When VWO5 (space group Pmm2, #25) (+1.5% biaxial strain in the (001) plane) is calculated with PET-OMat-S (machine-learned potential), the strain-induced change in total energy is 7.260 meV per atom and the ⟨σ∥⟩ (tension positive) is 5.621 GPa.

We ran PBE+U on Na2NiVO4 (space group Imma, #74) and found that its formation enthalpy is -2.0 eV/atom.